Computed values

(100)-oriented Si slab with a 2×1 reconstruction and every dimer atom singly terminated by Br, one impact of a neutral 25 eV Ar atom, incident along the normal, on a line that passes 0.53 Å from Si 2.5 Å below the top and 1.39 Å from Si 3.8 Å below the top, slab at 0 K, depths below the host's highest atom, negative above it | r²SCAN molecular dynamics (remark: one trajectory, not a mean) | gain in potential energy (at 1.2 fs) -0.03 eV | gain in potential energy (at 7.1 fs) 0.01 eV | gain in potential energy (at 13 fs) 0.38 eV | gain in potential energy (at 19 fs) 1.55 eV | gain in potential energy (at 25.2 fs) 3.14 eV | gain in potential energy (at 31.6 fs) 3.19 eV
bare (111) face of Pt, one impact of a neutral 6.8 eV Xe atom, impact at 45° to the surface normal on a slab at 0 K, incoming line at perpendicular distances of 0.70 and 1.57 Å from two uppermost Pt atoms, depth positive below the highest host atom and negative above | r²SCAN molecular dynamics (remark: one trajectory, not a mean) | gain in potential energy (at 359.6 fs) 1.16 eV